- Yb2(C3H2O6)3·6H2O [R32]: r²SCAN+rVV10 volume 9.9 Å³/atom
- FrAmSe2 [R-3m]: r²SCAN+rVV10 volume 34.5 Å³/atom
- GaRhSe3 [Pnma]: r²SCAN+rVV10 volume 23.5 Å³/atom
- ZnNiP2O7 [P21/c]: r²SCAN+U volume 10.8 Å³/atom